Calculated properties

* CuSnZr (11-20) surface [P63mc], film 4.4 angstroms in thickness: HISS (remark: doubtful: it includes the strain energy of another functional's geometry) surface energy 1.40 J/m2
* LaAgZn2 [Pnma], (001) surface, 10.2 Å film: PBEsol surface energy 0.99 J/m2
* NbS4W [R3m], W_Nb^0 (site 2 of 2), 36-atom supercell: HSE06+D3(BJ) density of states within about 0.4 eV of the Fermi level 0.276 states/eV per atom
* Cu2SnCl6 [R-3], sheet, 2 layers: LDA calculated band gap 0.88 eV